3C-CSi, Ga dopant on a Si site (Ga_Si), net spin 1 μB at charge 0 and 0 μB at charge -1 / HISS (remark: such barriers missed their lab check, and real ones can be far lower) / E_b,n (classical, CC diagram, q = 0 before capture) 0.97 eV